First-principles data

formula  space group  functional  remark  electron effective mass [electron masses]
Ba2SiGeO6  P21, No. 4  vdW-DF-cx  -  0.45
InGaAl2O6  Cm, No. 8  LDA  -  0.30
YScTa2O8  P2, No. 3  PBEsol  doubtful  1.75
MgCd4HgS6  Cm, No. 8  LAK  -  0.19
InAlGa2O6  R3  PBEsol+D3(BJ)  -  0.22
SnCSi22  P1  LDA  doubtful: it relaxed to a cell whose proportions differ from the given one's by over 8%  0.28
cubic CsSrCl3  Pm-3m, No. 221  r2SCAN  -  0.42
CaMgMn3O8  Cm, No. 8  PBEsol  doubtful  2.05